First-principles data

Q: What does r2SCAN+rVV10 give for AgPS3 in P42/mnm?
A: The net moment is 0.0 μB per atom.

Q: What does r2SCAN+U+rVV10 give for TlFe(CO3)(SeO3) in R-3?
A: The net moment is 0.0 μB per atom.

Task: estimate the r2SCAN meta-GGA result for NiSc5Nb6O24 in P2/c.
Answer: net moment 0.0 μB per atom

Q: What does r2SCAN meta-GGA give for NiRhGe2 in Pmn21?
A: The net moment is 0.0 μB per atom.

Task: estimate the r2SCAN meta-GGA result for SrRu2Ge2 in I4/mmm.
Answer: net moment 0.0 μB per atom

Q: What does r2SCAN+rVV10 give for K5PS in P63/mmc?
A: The net moment is 0.0 μB per atom.

Task: estimate the r2SCAN+U result for orthorhombic Co3V2O8.
Answer: net moment 0.7 μB per atom

Task: estimate the r2SCAN meta-GGA result for Ti36SnSi17N18 in P-6m2.
Answer: net moment 0.0 μB per atom

Task: estimate the r2SCAN meta-GGA result for Mg2AlSbO6 in R-3.
Answer: net moment 0.0 μB per atom

Q: What does r2SCAN meta-GGA give for BeGe in P213?
A: The net moment is 0.0 μB per atom.

Task: estimate the r2SCAN meta-GGA result for LiMg2Al2PTe4 in P21.
Answer: net moment 0.0 μB per atom

Q: What does r2SCAN meta-GGA give for ScSeS in P21/c?
A: The net moment is 0.0 μB per atom.